DFT results

Crystal & Space group & Case & Functional & Remark & Total spin magnetic moment of the cell [μ_B] & Highest spin magnetic moment among all atomic sites [μ_B] \\
\hline
Y2NiF8 & C2/m & neutral Xe interstitial, 33-atom cell & PBEsol & - & 6 & 1.682 \\
CdCaI$_4$ & C2/m & Se substituting for I (next to 1 Ca and 2 Cd), 1 out of 24 & r2SCAN+D3(BJ) & - & 1 & 0.570 \\
FeGe$_2$ & P4$_2$/mnm & neutral C at an interstitial site, 24-atom simulation cell & PBEsol & doubtful: the moment doesn't fit the electron count, so bands are partly filled on this k-mesh & 0.773 & 0.293 \\
NbK$_7$As$_4$ & Pmn2$_1$ & neutral K vacancy defect (9-fold site), 24-atom simulation cell & MS1 & - & 0.999 & 0.172 \\